Simulation summary

When an O atom (bonded to 4 In at 2.18 to 2.38 Å) in amorphous oxide of In and Ga in the atomic ratio 2:1 (sample 4, generated by quenching, no defect introduced) is calculated with LAK on r2SCAN geometries (remark: such values missed their lab check; a learned potential made the glass), the quadrupole coupling C_Q of ¹⁷O is -2.85 MHz.